Task: estimate the r²SCAN+D3(BJ) result for a sheet of TaWMo3S10 (space group Cm) (2 layers).
Answer: mean distance to the nearest neighbour 2.405 Å, height between the outermost atoms 9.203 Å and mean spacing of the layers 6.056 Å